Q: What does r2SCAN+rVV10 give for a surface Si atom (bonded to H and 3 Si; 1.3 Å below the adsorbate-free surface's top heavy atom) beside reacted NF3 (split into FN (on Si) and 2 × F (on Si)) on H-covered Si(100)-p(2×1) with all dimers doubly occupied (one H per dimer Si) (θ = 0.85 nm⁻²) (remark: other products may be lower)?
A: The bond length Si-H is 1.47 Å, the shortest bond length Si-Si is 2.33 Å and the longest bond length Si-Si is 2.35 Å.